First-principles data

[r2SCAN] monoclinic CsLiCd3O4 (space group #8), (010) facet, film thickness 5.6 Å: surface energy = 0.81 J m-2
[r2SCAN] α-Mg2C3, (001) facet, film thickness 9.3 Å: surface energy = 1.15 J m-2
[r2SCAN] tetragonal Sc2RuIn (space group #123), (110) facet, film thickness 9.2 Å: surface energy = 1.59 J m-2
[PBEsol] TlSe-type InGaSe2 (space group #140), (100) facet, film thickness 4.1 Å: surface energy = 0.31 J m-2
[r2SCAN] rhombohedral FeCo2Ni2 (space group #160), (11-20) facet, film thickness 4.9 Å: surface energy = 2.40 J m-2
[PBEsol] cubic NiSbTe (space group #198), (001) facet, film thickness 9.4 Å: surface energy = 0.57 J m-2
[HSE06] TaRh2 (space group Cmcm), (001) surface, 9.7 Å film (remark: doubtful: it includes the strain energy of another functional's geometry): surface energy = 2.65 J m-2
[PBEsol+D3(BJ)] Zn5S4Se (space group I-4m2), (100) surface, 7.7 Å film (remark: doubtful: it includes the strain energy of another functional's geometry): surface energy = 0.82 J m-2